- ordered Sn₀.₂₅Ge₀.₇₅Se₀.₂₅Te₀.₇₅ (Pm, monoclinic): HISS calculated E_gap 0.8 eV
- bismuthyl fluoride (R3̄m, rhombohedral): DD-r2SCANH calculated E_gap 5.1 eV; vs expt.: BiOF (P4/nmm): band gap 3.6 eV (direct)
- Al₄Se₃S₂ (C2/m, monoclinic): r2SCAN-L calculated E_gap 0.0 eV
- InAl3P2As2 (Amm2), +3.6% uniaxial strain along [100]: GLLB-SC calculated E_gap 2.3 eV
- NaSr₂LaTe₄ (P2/m, monoclinic): HSE06 hybrid DFT calculated E_gap 1.7 eV
- AgCuFe₂O₄ (P6̄m2, hexagonal): HSE06 hybrid DFT (remark: doubtful: the run may have ended in a false, metastable or unconverged electronic or spin state) calculated E_gap 2.3 eV
- ordered In₀.₆Al₀.₄As₀.₂Sb₀.₈ (R3m, rhombohedral): HSE06 hybrid DFT calculated E_gap 0.3 eV
- Ta₂CN (P3m1, trigonal), -2% biaxial strain in the (0001) plane: optPBE-vdW calculated E_gap 0.0 eV